Calculated properties

tetragonal Ti₄TaAg₃ (P4/mmm) by SG4 → mean atomic volume 16.7 Å3/atom